Within DD-PBE0 on HSE06 geometries, the Ge_Al-v_Al complex in w-AlN (charge -1, spin 1/2, about Cs symmetry, nucleus: Al with 4 N at 1.87 to 1.93 Å, 1.87 Å from the atom with the most spin, mean of 2 alike) (remark: the isotropic part lacks core polarization) is found to have an isotropic ²⁷Al HFCC of -28.3 MHz and a ²⁷Al dipolar hyperfine coupling b (A_∥ = a_iso + 2b) of 0.94 MHz.

Within PBEsol on HSE06 geometries, the Ge_Al-N_O complex in alpha-Al2O3 (charge -1, spin 1/2, about C1 symmetry, nucleus: Al with 6 O at 1.84 to 2.00 Å, 3.42 Å from the atom with the most spin) (remark: this charge is never the stable one; the isotropic part lacks core polarization) is found to have an isotropic ²⁷Al HFCC of 17.1 MHz and a ²⁷Al dipolar hyperfine coupling b (A_∥ = a_iso + 2b) of 1.20 MHz.